Calculated properties

Formula	Symmetry	Theory	Result	observed
scandium metaphosphate	Cc, No. 9	r2SCAN	refractive index for light polarized at θ = 16° from z and φ = 0° from x 1.610; refractive index for light polarized along the b axis 1.614; refractive index for light polarized at θ = 74° from z and φ = 180° from x 1.632	-
YAuSe2	Pmn2_1, No. 31	r2SCAN	refractive index n_a (E ∥ a) 2.782; refractive index for light polarized along the b axis 3.062; refractive index n_c (E ∥ c) 2.911	-
Zn3BeS4	R3m, No. 160	r2SCAN	ordinary refractive index 2.296; refractive index n_c (E ∥ c) 2.313	-
SrPdTeO6	P312	r2SCAN	ordinary refractive index 2.262; refractive index n_c (E ∥ c) 1.774	-
CuGaSnSe4	I-4, No. 82	r2SCAN	ordinary refractive index 3.016; refractive index n_c (E ∥ c) 3.062	-
ZnGa2Te2Se2	P1, No. 1	r2SCAN and r2SCAN+rVV10	refractive index for light polarized at θ = 90° from z and φ = −177° from x 2.792; refractive index for light polarized at θ = 56° from z and φ = 93° from x 2.799; refractive index for light polarized at θ = 34° from z and φ = −87° from x 2.912	-
AgGaTeSe	I212121	r2SCAN and r2SCAN+rVV10	refractive index n_a (E ∥ a) 2.973; refractive index for light polarized along the b axis 2.972; refractive index n_c (E ∥ c) 2.965	-
gamma-indium monoselenide	R3m, No. 160	r2SCAN	ordinary refractive index 2.710; refractive index n_c (E ∥ c) 2.643	-
Ba2Sr3CaMg2Si4O16	P3m1, No. 156	r2SCAN	ordinary refractive index 1.762; refractive index n_c (E ∥ c) 1.803	-
AgMg2InTe4	I-42m	r2SCAN and r2SCAN+rVV10	ordinary refractive index 2.595; refractive index n_c (E ∥ c) 2.558	-
Mg3Sn2O7	Cmc2_1, No. 36	r2SCAN	refractive index n_a (E ∥ a) 1.888; refractive index for light polarized along the b axis 1.906; refractive index n_c (E ∥ c) 1.902	-
Ag2CdGeS4	I-42m, No. 121	r2SCAN	ordinary refractive index 2.532; refractive index n_c (E ∥ c) 2.605	-
tin diselenide	I-42d, No. 122	r2SCAN	ordinary refractive index 2.594; refractive index n_c (E ∥ c) 2.731	SnSe2 (P-3m1): refractive index = 3.26 (in the basal plane), refractive index = 2.88 (along c)
TlVO2(SO4)·3H2O	P21	r2SCAN	refractive index for light polarized along the b axis 1.707; refractive index for light polarized at θ = 9° from z and φ = 0° from x 1.723; refractive index for light polarized at θ = 81° from z and φ = 180° from x 1.770	-
LaY3O6	C2, No. 5	r2SCAN	refractive index for light polarized at θ = 33° from z and φ = 180° from x 1.955; refractive index for light polarized at θ = 57° from z and φ = 0° from x 1.959; refractive index for light polarized along the b axis 1.960	-
silver nitrate	R3c, No. 161	r2SCAN	ordinary refractive index 1.961; refractive index n_c (E ∥ c) 1.603	AgNO3 (Pbca): refractive index = 1.729 (at 589 nm)